cubic La2Hf2O7 (110)/trigonal Si3N4 (10-10) / r²SCAN+rVV10 / work of separation 1.86 J m-2 / shortest distance across the interface 1.59 angstrom / dipole-induced potential shift at the interface -1.39 eV
orthorhombic ScGe2 (010)/tetragonal Sr3Ti2O7 (001) / r²SCAN+rVV10 (remark: this method failed a lab check: work of separation) / work of separation 2.30 J m-2
tetragonal AgGaS2 (101)/cubic InP (110), coincidence cell 2 / r²SCAN+rVV10 / work of separation 0.936 J m-2 / shortest distance across the interface 2.36 angstrom / dipole-induced potential shift at the interface 0.344 eV
tetragonal MgH2 (110)/trigonal SnS2 (0001) / r²SCAN+rVV10 / work of separation 0.215 J m-2 / shortest distance across the interface 2.63 angstrom / dipole-induced potential shift at the interface -0.00758 eV
hexagonal Ni3N (0001)/zircon-type NbBO4 (110) / r²SCAN+rVV10 (remark: this method failed a lab check: work of separation) / work of separation 1.85 J m-2
cubic BAs (110)/fluorite CaF2 (111) / r²SCAN+rVV10 / work of separation 0.628 J m-2 / shortest distance across the interface 1.47 angstrom / dipole-induced potential shift at the interface 1.92 eV
bcc Li (110)/cubic YSe (100), coincidence cell 2 / r²SCAN+rVV10 / work of separation 0.805 J m-2 / shortest distance across the interface 2.49 angstrom / work function difference (Li minus YSe) 0.580 eV
hexagonal NiAs (10-10)/cubic TiC (100) / r²SCAN+rVV10 / work of separation 1.70 J m-2 / shortest distance across the interface 1.89 angstrom / work function difference (NiAs minus TiC) 0.481 eV
Pnnm Ti2Se(100) on P4/mbm Nb3Si2(100) / r²SCAN+rVV10 / work of separation 3.49 J m-2 / shortest distance across the interface 2.38 angstrom / work function difference (Ti2Se minus Nb3Si2) 0.442 eV
orthorhombic NiSi (111)/rhombohedral Ba2PCl (0001) / r²SCAN+rVV10 (remark: this method failed a lab check: work of separation) / work of separation 0.637 J m-2
cubic BaTe (100)/hexagonal CdSe (10-10) / r²SCAN+rVV10 / work of separation 0.443 J m-2 / shortest distance across the interface 2.84 angstrom / dipole-induced potential shift at the interface -1.14 eV
AlB2-type YSi2 (10-11)/orthorhombic AlInN2 (010) [wurtzite (10-10)] / r²SCAN+rVV10 (remark: this method failed a lab check: work of separation) / work of separation 2.14 J m-2